DFT results

DD-RSH-CAM predicts that Mg on Al's site in GaAl7N8 in Cm (an ordered alloy, on the 2a site with 4 N neighbours at a mean 1.90 Å) (remark: this method missed its lab check on levels) has a PL FWHM (300 K, electron capture, initial charge 0) of 0.63 eV.